Computed values

Crystal; Space group; Theory; Remark; Magnetic moment [μB per atom]
In2ThO4; P4/mmm; DFT (r2SCAN); -; 0.00
NaBiSe2; I4_1/amd; r²SCAN+rVV10; -; 0.00
ZrTi3C4; R-3m; DFT (r2SCAN); -; 0.00
Y2ThRu6; C2/c; DFT (PBEsol); -; 0.00
aluminium orthovanadate; C2/m; r²SCAN+U; -; 0.00
ThRu4As10P2; Pmmm; DFT (r2SCAN); -; 0.00
Na2Sn2S3; Cm; r²SCAN+rVV10; -; 0.00
NdRuO3 perovskite; -; DFT (r2SCAN); 4f moments left out; 0.00
Pd8Ge; Cmmm; DFT (r2SCAN); -; 0.00
Cu2HgSiTe2Se2; C2; r²SCAN+rVV10; -; 0.00
bismuth pyrotitanate; P4_12_12; r²SCAN+rVV10; -; 0.00
Nb6ON; R-3; DFT (r2SCAN); -; 0.00
potassium iron disulfide; C2/m; DFT (r2SCAN); -; 0.00
Cu2SiSe2S; Cmc2_1; DFT (r2SCAN); -; 0.00
GdMnCoCu3; Amm2; DFT (r2SCAN); -; 0.47
Al4GeSiAs4; Pmn2_1; hybrid DFT (HSE06); -; 0.00